Computed values

At the PET-OMat-S+D3(BJ) (machine-learned potential) level, trigonal ordered In$_{0.25}$Ga$_{0.75}$Te (P3m1) shows a cell volume per atom of 31.1 Å³/atom.
According to PET-OMat-S (machine-learned potential), trigonal InGaPSb (P3m1) (+1% equibiaxial strain in (0001)) has a cell volume per atom of 28.6 Å³/atom.